## Ru5Pt (Pmmn), -0.75% biaxial strain in the (001) plane
MACE-MPA-0 (machine-learned potential) results
energy difference ΔE with respect to the unstrained lattice: 3.483 meV per atom
mean in-plane stress (negative in compression): -5.368 GPa

## HfPtS2Se2 (P2/m), +1.12% shear strain between [001] and [010]
r2SCAN+rVV10 results
energy difference ΔE with respect to the unstrained lattice: 0.321 meV per atom
shear stress τ: 0.412 GPa